With harmonic transition-state theory on rev-vdW-DF2, we obtain for the reaction cyclo[CH(O)CH2CH2CHCHCH]* → cyclo[CCHCH(O)CH2CH2CH]* + H* on W(110) (remark: this method missed its lab check on barriers) a log10(kf/s⁻¹) at 200 °C of 10.0, a log10(kf/s⁻¹) at 300 °C of 10.6, a log10(kf/s⁻¹) at 400 °C of 11.0 and a log10 of the site-normalized backward rate constant in s⁻¹ at unit coverages, 300 °C of 4.4.

Calculations on NH3* + Cl* → NH2* + HCl* on Al-terminated θ-CuAl2(001) with harmonic transition-state theory on rev-vdW-DF2 (remark: this method missed its lab check on barriers; a lower minimum lies just before the saddle) yield a log10 of the site-normalized forward rate constant in s⁻¹ at unit coverages, 200 °C of -3.7, a log10 of the site-normalized forward rate constant in s⁻¹ at unit coverages, 300 °C of -0.9 and a log10 of the site-normalized forward rate constant in s⁻¹ at unit coverages, 400 °C of 1.1.

Calculations on the reaction Ir(EtCp)(cod)* + O* → Ir(cod)* + cyclo[C(CH2CH3)(O)CHCHCHCH]* on Ir(111) precovered with 5.0 O per nm² (1.61 nm² cell, cod: 1,5-cyclooctadiene) with harmonic transition-state theory on optB88-vdW//rev-vdW-DF2 (remark: the same calculation in rev-vdW-DF2 missed its lab check on clean surfaces' barriers; only an estimate, as no saddle converged; may be too fast, as any rise to the separated fragments isn't counted; DFT didn't follow the whole path) yield a log10 of the site-normalized forward rate constant in s⁻¹ at unit coverages, 200 °C of -6.9, a log10 of the site-normalized forward rate constant in s⁻¹ at unit coverages, 300 °C of -3.4 and a log10 of the site-normalized forward rate constant in s⁻¹ at unit coverages, 400 °C of -0.9.

With harmonic transition-state theory on optB88-vdW//rev-vdW-DF2, we obtain for the reaction Ru(EtCp)2* + O* → Ru(EtCp)* + cyclo[C(CH2CH3)(O)CHCHCHCH]* on Ru(0001) precovered with 5.0 O per nm² (A = 1.59 nm²) (remark: the same calculation in rev-vdW-DF2 missed its lab check on clean surfaces' barriers; DFT didn't follow the whole path; may be too fast, as any rise to the separated fragments isn't counted) a log10 of the site-normalized forward rate constant in s⁻¹ at unit coverages, 200 °C of -9.4, a log10 of the site-normalized forward rate constant in s⁻¹ at unit coverages, 300 °C of -5.6 and a log10 of the site-normalized forward rate constant in s⁻¹ at unit coverages, 400 °C of -3.0.

With harmonic transition-state theory on optB88-vdW//rev-vdW-DF2, we obtain for the surface reaction SiHI3_ads → SiHI2_ads + I_ads on single-crystal Cu(111) (remark: the same calculation in rev-vdW-DF2 missed its lab check on barriers; it probably has a faster way to split; a reactant or product has no intact minimum) a log10(kf/s⁻¹) at 200 °C of 12.6, a log10(kf/s⁻¹) at 300 °C of 12.7, a log10(kf/s⁻¹) at 400 °C of 12.7 and a log₁₀ of the surface reaction probability per collision from the gas phase at 300 °C of 0.0.

With harmonic transition-state theory on r²SCAN+rVV10//rev-vdW-DF2, we obtain for the reaction SiH3OCH(CH2N(CH3)2)(CH3)* → SiH2OCH(CH2N(CH3)2)(CH3)* + H* on Ni-terminated δ-Ni2Si(100) (axes b < a < c) (remark: the same calculation in rev-vdW-DF2 missed its lab check on barriers; it probably has a faster way to split) a log10(kf/s⁻¹) at 200 °C of 13.0, a log10(kf/s⁻¹) at 300 °C of 13.1, a log10(kf/s⁻¹) at 400 °C of 13.1, a log10 of the site-normalized backward rate constant in s⁻¹ at unit coverages, 300 °C of 12.1 and a log₁₀ of the surface reaction probability per collision from the gas phase at 300 °C of 0.0.

Calculations on the elementary step NH3* + F* → NH2* + HF* on hexagonal MoSi2(10-11) with Si termination with harmonic transition-state theory on RPBE//rev-vdW-DF2 yield a log10 of the site-normalized forward rate constant in s⁻¹ at unit coverages, 200 °C of 0.8, a log10 of the site-normalized forward rate constant in s⁻¹ at unit coverages, 300 °C of 2.8, a log10 of the site-normalized forward rate constant in s⁻¹ at unit coverages, 400 °C of 4.3 and a log10 of the site-normalized backward rate constant in s⁻¹ at unit coverages, 300 °C of 7.1.

Calculations on the surface reaction MoOF4_ads → MoOF3_ads + F_ads on single-crystal Mo(111) with harmonic transition-state theory on rev-vdW-DF2 (remark: this method missed its lab check on barriers; it probably has a faster way to split) yield a log10(kf/s⁻¹) at 200 °C of 12.2, a log10(kf/s⁻¹) at 300 °C of 12.3, a log10(kf/s⁻¹) at 400 °C of 12.4, a log10 of the site-normalized backward rate constant in s⁻¹ at unit coverages, 300 °C of 1.5 and a log₁₀ of the surface reaction probability per collision from the gas phase at 300 °C of 0.0.

Calculations on N,N'-dimethylacetamidinate (Me-amd) dissociation Al(Me-amd)(CH3)* → Al(CH3)* + Me-amd* on Al/Ir-terminated IrAl(110) (Me-amd: N,N'-dimethylacetamidinate) with harmonic transition-state theory on rev-vdW-DF2 (remark: this method missed its lab check on barriers; the saddle has no imaginary mode on a rigid slab) yield a log10(kf/s⁻¹) at 200 °C of 8.8, a log10(kf/s⁻¹) at 300 °C of 9.2, a log10(kf/s⁻¹) at 400 °C of 9.5 and a log10 of the site-normalized backward rate constant in s⁻¹ at unit coverages, 300 °C of 9.2.

Calculations on RuF5* + AlCl2* → RuF4* + AlCl2F* on RuAl(100) (Al termination) with harmonic transition-state theory on rev-vdW-DF2 (remark: this method missed its lab check on barriers) yield a log10 of the site-normalized forward rate constant in s⁻¹ at unit coverages, 200 °C of 6.5, a log10 of the site-normalized forward rate constant in s⁻¹ at unit coverages, 300 °C of 7.6, a log10 of the site-normalized forward rate constant in s⁻¹ at unit coverages, 400 °C of 8.5 and a log10 of the site-normalized backward rate constant in s⁻¹ at unit coverages, 300 °C of -15.0.

Calculations on the elementary step CCCCC* → CCCC* + C* on TaSi2(10-12) with Si termination with harmonic transition-state theory on optB88-vdW//rev-vdW-DF2 (remark: the same calculation in rev-vdW-DF2 missed its lab check on barriers; the surface itself rearranges) yield a log10(kf/s⁻¹) at 200 °C of -0.3, a log10(kf/s⁻¹) at 300 °C of 2.0, a log10(kf/s⁻¹) at 400 °C of 3.6 and a log10 of the site-normalized backward rate constant in s⁻¹ at unit coverages, 300 °C of -1.9.

Calculations on the reaction Mo(NH2)(PF3)3* → Mo(NH)(PF3)3* + H* on Mo/N-terminated β-Mo2N(001) with harmonic transition-state theory on optB88-vdW//rev-vdW-DF2 (remark: the same calculation in rev-vdW-DF2 missed its lab check on barriers) yield a log10(kf/s⁻¹) at 200 °C of -2.0, a log10(kf/s⁻¹) at 300 °C of 0.6, a log10(kf/s⁻¹) at 400 °C of 2.5 and a log10 of the site-normalized backward rate constant in s⁻¹ at unit coverages, 300 °C of 2.5.

With harmonic transition-state theory on optB88-vdW//rev-vdW-DF2, we obtain for the reaction Ti(CH3CH(CH3)O)3(CH3C(CH3)O)* → Ti(CH3CH(CH3)O)3* + CH3C(CH3)O* on Si-terminated C49-TiSi2(021) (axes a < c < b) (remark: the same calculation in rev-vdW-DF2 missed its lab check on barriers; the barrier may be too low, as DFT didn't follow the whole path) a log10(kf/s⁻¹) at 200 °C of -2.7, a log10(kf/s⁻¹) at 300 °C of -0.2 and a log10(kf/s⁻¹) at 400 °C of 1.6.

With harmonic transition-state theory on rev-vdW-DF2, we obtain for the reaction CHCHCHC(CH)CHC* → CCHCHC(CH)CHC* + H* on Rh(111) (remark: this method missed its lab check on barriers) a log10(kf/s⁻¹) at 200 °C of 9.7, a log10(kf/s⁻¹) at 300 °C of 10.4, a log10(kf/s⁻¹) at 400 °C of 10.8 and a log10 of the site-normalized backward rate constant in s⁻¹ at unit coverages, 300 °C of 8.2.

Calculations on loss of one Cl atom from adsorbed SiBr2Cl2 to the surface, forming SiBr2Cl* and Cl*, on Si-terminated WSi2(112) in the tetragonal phase with harmonic transition-state theory on rev-vdW-DF2 (remark: this method missed its lab check on barriers; a lower path, on which other bonds change too, may exist) yield a log10(kf/s⁻¹) at 200 °C of 6.8, a log10(kf/s⁻¹) at 300 °C of 8.0, a log10(kf/s⁻¹) at 400 °C of 8.8, a log10 of the site-normalized backward rate constant in s⁻¹ at unit coverages, 300 °C of -6.1 and a log₁₀ of the surface reaction probability per collision from the gas phase at 300 °C of -5.1.

Calculations on dissociation of adsorbed CH3C(CH)CH2 into CH3C(CH)CH* and H* on Si-terminated Mo3Si(110) with harmonic transition-state theory on optB88-vdW//rev-vdW-DF2 (remark: the same calculation in rev-vdW-DF2 missed its lab check on barriers) yield a log10(kf/s⁻¹) at 200 °C of 8.7, a log10(kf/s⁻¹) at 300 °C of 9.6, a log10(kf/s⁻¹) at 400 °C of 10.3 and a log10 of the site-normalized backward rate constant in s⁻¹ at unit coverages, 300 °C of 8.7.

With harmonic transition-state theory on RPBE//rev-vdW-DF2, we obtain for decomposition of surface-bound SiCl3N(CH3)2 to N(CH3)2* and SiCl3* on Ru/Si-terminated CsCl-type RuSi (110) (remark: only an estimate, as no saddle converged; the reactant is unbound in this method, so this means little) a log10(kf/s⁻¹) at 200 °C of -6.1, a log10(kf/s⁻¹) at 300 °C of -3.0 and a log10(kf/s⁻¹) at 400 °C of -0.9.

Calculations on the elementary step CH2CC* + O* → CHCC* + OH* on Co(0001) with harmonic transition-state theory on RPBE//rev-vdW-DF2 yield a log10 of the site-normalized forward rate constant in s⁻¹ at unit coverages, 200 °C of -0.2, a log10 of the site-normalized forward rate constant in s⁻¹ at unit coverages, 300 °C of 2.1, a log10 of the site-normalized forward rate constant in s⁻¹ at unit coverages, 400 °C of 3.7 and a log10 of the site-normalized backward rate constant in s⁻¹ at unit coverages, 300 °C of 6.7.

With harmonic transition-state theory on rev-vdW-DF2, we obtain for the elementary step *SiH → *H + *Si on Ni(111) (remark: this method missed its lab check on barriers; the saddle is mainly another motion than the bond's breaking) a log10(kf/s⁻¹) at 200 °C of 7.3, a log10(kf/s⁻¹) at 300 °C of 8.3, a log10(kf/s⁻¹) at 400 °C of 9.0 and a log10 of the site-normalized backward rate constant in s⁻¹ at unit coverages, 300 °C of 6.7.